crystal  case  functional  average length of the stretching bonds [Å]
hydroxylated α-cristobalite SiO$_{2}$(101) (single silanols, 4.9 OH/nm²)  band of the O-H stretch of hydrogen-bonded OH bonded to Si (mixed with the antisymmetric C-H stretch of CH3 bonded to N; C-H stretch of CH3 bonded to N; the lower in wavenumber of 2 such; one mode per cell) at the reacting site before the step O-Mo(NMe2)3* → O-MoH(NMe2)2* + MeN=CH2 (earlier: Mo(NMe2)4 binds at O-H and loses NMe2 as HNMe2), cell area 1.6 nm²  rev-vdW-DF2  1.014